Q: What does rev-vdW-DF2 give for the loss of one H atom from adsorbed CH₃CH₂NHCH₃ to the Ru(0001) surface, leaving CH₃CHNHCH₃* and H*?
A: The C-H bond length in the transition state (breaking bond) is 1.51 Å, the rigid-slab imaginary frequency at the first-order saddle point, given as a positive number is 931 cm-1, the q_Bader(ads) at the TS is -0.03 e and the zero-point energy correction to the forward activation energy is -0.16 eV.